Simulation summary

Task: estimate the GGA-PBE result for Au2PbP2 (Cmcm).
Answer: formation energy from the elements -0.2 eV/atom

Task: estimate the GGA-PBEsol result for Mg3Se2Te (#156).
Answer: computed min. direct gap 1.605 eV

Task: estimate the GGA-PBE result for α-LiFeO2-type LiInO2 (+1.2% equibiaxial strain in (001)).
Answer: frequency of the lowest Γ-point optical mode (negative values denote imaginary frequencies) 119.2 1/cm, mean high-frequency relative permittivity 4.486, static refractive index n(0) averaged over directions 2.118 and birefringence (ne − no) -0.016

Q: What does GGA-PBEsol give for CrFeCoNi (#25)?
A: The formation energy from the elements is 0.0 eV/atom.